Calculated properties

FeCrWO<sub>6</sub> in P4<sub>2</sub>nm, No. 102 / r2SCAN+U / volume per atom 11 Å³/atom
Sr<sub>3</sub>Ge<sub>6</sub>O<sub>9</sub>N<sub>4</sub> in P3, No. 143 / DFT (r2SCAN) / computed E<sub>g</sub> 3.6 eV